Computed values

Au2PtZn4 in R-3m by HSE (remark: doubtful: it includes the strain energy of another functional's geometry) => E_form -0.4 eV/atom
Ta₅Au in C2/m, No. 12 by HSE (remark: without LO-TO splitting) => highest phonon wavenumber at q = 0 (without LO–TO splitting) 185 cm^-1
InGaY₂N₄ in R3m, No. 160 by r²SCAN+rVV10+SOC => E_form -0.9 eV/atom
KIrS₂ in P3̄m1, No. 164 by GGA-PBEsol => E_form -0.8 eV/atom
LuZr₃N₄ in Pm3̄m, No. 221 by PET-OMAD-S (machine-learned potential) => E_form -1.9 eV/atom
Ti₆HfNb₂In₃ in Cmmm, No. 65, +2.4% biaxial strain in the (001) plane by r²SCAN+rVV10+SOC => density of electronic states g(E) within roughly 0.4 eV on either side of the Fermi level 1.117 states/eV per atom, E_strain 9.268 meV/atom, ⟨σ∥⟩ (tension positive) 3.465 GPa
WMnCoGa in I4/mmm, No. 139 by r²SCAN (remark: doubtful: the cell and its end members may not have kept one structure) => ΔE_mix vs. P4/mmm WCo₂Ga and P4/mmm WMn₂Ga 103.1 meV/atom
BeHg₂Te₃ in Cmc2₁, No. 36 by r²SCAN => CBM effective mass 0.07 mₑ
Zr₂CuSn in P4/mmm, No. 123 by optPBE-vdW => lowest zone-center optical phonon frequency (negative if imaginary) 86.84 cm^-1
Ta₃NbCo₂ in Fmm2, No. 42 by LDA (VWN) => density of electronic states g(E) within roughly 0.2 eV on either side of the Fermi level 0.865 states/eV per atom
TaIr in Cmcm, No. 63 by WC => density of electronic states g(E) within roughly 0.2 eV on either side of the Fermi level 0.599 states/eV per atom, Fermi-surface average of vF 4.014 10⁵ m/s
TiTaSi₄ in F222, No. 22 by PET-OMat-S (machine-learned potential) => average volume per atom 14 Å3/atom
YRu₂P₂ in I4/mmm, No. 139 by SG4 => density of electronic states g(E) within roughly 0.2 eV on either side of the Fermi level 0.382 states/eV per atom
BiSe₂S₃F in P1, No. 1 by PET-MAD-S 1.6+D3(BJ) (machine-learned potential) => average volume per atom 25 Å3/atom
RhIn₆ in P4/mmm, No. 123, on the lattice of NiIn6 by GGA-PBEsol => density of electronic states g(E) within roughly 0.2 eV on either side of the Fermi level 0.496 states/eV per atom
Si2CN4 in Aea2, +1.2% uniaxial strain along [100] by HISS => calculated band gap 6.5 eV